Simulation summary

DFT-r2SCAN gives a slab model of the (010) surface of TiPt<sub>2</sub> (with a thickness of about 8 Å) an electronic DOS in a window of about ±0.2 eV centered on the Fermi energy of 1.029 states/eV per atom.
DFT-PBEsol predicts that a (010)-oriented Ni<sub>5</sub>Si surface in Cmmm (10.2 Å thin film) has an electronic DOS in a window of about ±0.2 eV centered on the Fermi energy of 1.167 states/eV per atom and a largest single-site spin moment (m<sub>max</sub>) of 0.213 Bohr magnetons.
DFT-PBEsol gives the (0001) surface of WCuAl in P3112 (4.2 Å film) an electronic DOS in a window of about ±0.2 eV centered on the Fermi energy of 0.995 states/eV per atom.
DFT-PBEsol gives CaBe2Ge2-type CeNi<sub>2</sub>As<sub>2</sub> an electronic DOS in a window of about ±0.2 eV centered on the Fermi energy of 1.423 states/eV per atom.
DFT (LDA) predicts that InGa3AsSb3 in R3m has an electronic DOS in a window of about ±0.2 eV centered on the Fermi energy of 0.058 states/eV per atom.
DFT-HSE06 predicts that the (110) surface of NbRhAu in I4mm (4.7 Å film) has an electronic DOS in a window of about ±0.2 eV centered on the Fermi energy of 0.540 states/eV per atom.
DFT (LDA) gives a slab model of the (11-20) surface of YbHg<sub>2</sub> (with a thickness of about 10 Å) (remark: doubtful) an electronic DOS in a window of about ±0.2 eV centered on the Fermi energy of 0.727 states/eV per atom.
DFT-PBEsol predicts that a (10-10)-oriented PtAl<sub>4</sub>Si surface in R-3m (4.9 Å thin film) has an electronic DOS in a window of about ±0.2 eV centered on the Fermi energy of 0.461 states/eV per atom.